Calculated properties

When Mn2FeCo in Pmm2 (at 4 GPa) is calculated with DFT-r2SCAN, the frequency of the lowest Γ-point optical mode (negative values denote imaginary frequencies) is 169.8 cm^-1.